Simulation summary

* polar orthorhombic (Pca21) ZrO2 with Al on 6.25% of the cation sites and compensating vacancies on 1.56% of the O sites, (001) film at -1% biaxial strain, one quasi-random Zr30Al2O63 cell, uniform polarization reversal through the tetragonal structure: r2SCAN+rVV10 (remark: not checked against measurements) switching barrier 46.2 meV per formula unit, energy of the reversed state relative to the start, with the dopants left in place 42.1 meV per formula unit, spontaneous polarization (half the charge switched along c) 45.6 μC/cm²
* wurtzite Al0.67Sc0.33N with Y on 2.08% of the cation sites, stress-free, one quasi-random Al31Sc16YN48 cell, lowest unconstrained path found for polarization reversal in 48 formula units: r2SCAN+rVV10 (remark: not checked against measurements) switching barrier 64.6 meV per formula unit
* wurtzite GaN with La on 8.33% of the cation sites, stress-free, one quasi-random Ga44La4N48 cell, uniform polarization reversal through the layered hexagonal structure: PBEsol (remark: not checked against measurements) switching barrier 406.9 meV per formula unit, energy of the reversed state relative to the start, with the dopants left in place 1.1 meV per formula unit, spontaneous polarization (half the charge switched along c) 126.0 μC/cm²
* polar orthorhombic (Pca21) HfO2 with Te on 12.5% of the cation sites, stress-free, one quasi-random Hf28Te4O64 cell, uniform polarization reversal through the tetragonal structure: HSE06 on r2SCAN+rVV10 geometries (remark: not checked against measurements; the tetragonal structure is distorted) switching barrier 101.6 meV per formula unit
* polar Pca2₁ Hf0.5Zr0.5O2 with cation-site Ga and anion-site F fractions of 6.25% and 3.12% respectively, unstressed, one Hf15Zr15Ga2O62F2 SQS, uniform polarization inversion, SA-type oxygen displacement across the cation planes, Pbcm structure on the path: HSE06 on r2SCAN+rVV10 geometries (remark: not checked against measurements) switching barrier 165.7 meV per formula unit
* wurtzite-type AlN containing Ge at 18.8% of cation sites and charge-balancing cation vacancies at 6.25% of cation sites, zero stress, one Al36Ge9N48 SQS supercell, coherent switching path through the planar layered-hexagonal structure: LDA (remark: not checked against measurements) switching barrier 188.3 meV per formula unit, energy of the reversed state relative to the start, with the dopants left in place 9.9 meV per formula unit, spontaneous polarization (half the charge switched along c) 136.7 μC/cm²
* gallium-doped wurtzite Al0.75Sc0.25N (16.7% of cation sites), (0001) film with εxx = εyy = +1% in the film plane, one Al28Sc12Ga8N48 SQS supercell, all dipoles reversed together via the layered hexagonal structure: PBEsol (remark: not checked against measurements) switching barrier 229.4 meV per formula unit, energy of the reversed state relative to the start, with the dopants left in place 4.0 meV per formula unit
* polar Pca2₁ Hf0.5Zr0.5O2 with cation-site Al and anion-site F fractions of 12.5% and 6.25% respectively, unstressed, one Hf14Zr14Al4O60F4 SQS, uniform polarization inversion, SA-type oxygen displacement across the cation planes, Pbcm structure on the path: PBEsol (remark: not checked against measurements; a more distorted form of the stress-free polar phase is lower) switching barrier 148.3 meV per formula unit, energy of the reversed state relative to the start, with the dopants left in place 16.5 meV per formula unit, spontaneous polarization (half the charge switched along c) 79.5 μC/cm²
* polar Pca2₁ Hf0.5Zr0.5O2 with cation-site V and anion-site N fractions of 12.5% and 6.25% respectively, unstressed, one Hf14Zr14V4O60N4 SQS, uniform polarization inversion, SA-type oxygen displacement across the cation planes, Pbcm structure on the path: LDA (remark: not checked against measurements) switching barrier 157.8 meV per formula unit, energy of the reversed state relative to the start, with the dopants left in place 67.5 meV per formula unit, spontaneous polarization (half the charge switched along c) 78.9 μC/cm²
* HfO2, polar orthorhombic phase (Pca21), biaxial strain -1% in the (101) film plane, domain-wall-free switching through Pbcm with oxygen anions penetrating the cation planes: r2SCAN+rVV10 (remark: not checked against measurements) switching barrier 159.6 meV per formula unit, spontaneous polarization (half the charge switched along c) 67.3 μC/cm², spontaneous polarization (normal to the film) 48.9 μC/cm²
* Pca21-phase HfO2 with Ta on 12.5% and vacancies on 3.12% of the cation sites, the vacancies compensating the dopant charge, 0 GPa, one Hf27Ta4O64 quasirandom supercell, spatially uniform +P to −P switching, tetragonal pathway: PBEsol (remark: not checked against measurements; the tetragonal structure is distorted) switching barrier 70.3 meV per formula unit, energy of the reversed state relative to the start, with the dopants left in place 3.3 meV per formula unit, spontaneous polarization (half the charge switched along c) 56.3 μC/cm²
* wz-AlN:Zn,Zr with 4.17% Zn and 4.17% Zr as percentages of all cation sites, stress-free, single Al44Zn2Zr2N48 special quasirandom structure, lowest-barrier path found without constraints for polarization reversal in 48 formula units: PBEsol (remark: not checked against measurements) switching barrier 82.5 meV per formula unit